Computed values

## Mo (bcc) grain boundary (Σ3, twist, (110) plane) with Cu solute, one solute per 0.84 nm² of GB, occupying the Mo site that is most compressed
r2SCAN results
remark: this method missed its lab check
segregation energy from a substitutional site in bulk Mo (negative if bound): 0.08 eV